DFT results

BiSbSeTe2, neutral Te on the Sb site in a sheet, 20-atom host supercell
functional: PBEsol
remark: doubtful
net magnetic moment of the simulation cell (spin only): 0.333 Bohr magnetons
largest local spin magnetic moment μ_spin: 0.087 Bohr magnetons

Zr2SnGeO8 (space group I-42m)
functional: revPBE
orientationally averaged effective hole mass (harmonic average): 2.189 m0

Ag2CuSn (space group P21/m)
functional: PBEsol
DOS near E_F (about ±0.2 eV): 0.248 states/eV per atom

Cd2V2O7 (space group C2/m)
functional: PBE0
calculated min. direct gap: 4.932 eV

Sn4GeSeTe4 (11-20) (space group R3m), film thickness 6.5 Å
functional: AM05
ionization potential (IP): 4.4 eV

zinc-blende GaN (space group F-43m)
functional: PBEsol
formation energy from the elements: -0.6 eV/atom
measured: GaN (P63mc): formation enthalpy -160 kJ/mol

MgZnCdO3 (space group Cm)
functional: PBE+D3
formation energy from the elements: -1.8 eV/atom

TaSi2, (001) surface slab, approx. thickness 9 Å, Hf instead of the outermost Ta
functional: LDA (VWN)
DOS near E_F (about ±0.2 eV): 0.549 states/eV per atom

Ta5As4 (110) (space group I4/m), film thickness 6.9 Å
functional: r2SCAN
calculated band gap: 0.0 eV

Li2TaNbO6 (space group R3)
functional: vdW-DF2
bulk modulus K: 81 GPa

ZrOSe (100) (space group P4/nmm), film thickness 9.1 Å
functional: PBEsol
E_surf: 1.1 J/m²

Cd4ZnS2Se3 (space group Imm2)
functional: PET-OMAD-S (machine-learned potential)
formation energy from the elements: -0.6 eV/atom

wurtzite GaSb (10-10) (space group P63mc), film thickness 3.7 Å
functional: PBEsol
E_surf: 0.4 J/m²

ZnSn2O5 (space group Cmcm), (001) surface, 15.6 Å film
functional: PBE
conduction band minimum below the vacuum level: 5.8 eV

PtCuAl4 (11-20) (space group R-3m), film thickness 8.2 Å
functional: PET-MAD-S 1.6 (machine-learned potential)
E_surf: 1.4 J/m²

FePd (space group P63/mmc), neutral Pd vacancy, 36-atom cell
functional: PBEsol
DOS near E_F (about ±0.4 eV): 0.995 states/eV per atom
spin polarization around the Fermi energy: -62.66 %
net magnetic moment of the simulation cell (spin only): 56.95 Bohr magnetons
largest local spin magnetic moment μ_spin: 2.882 Bohr magnetons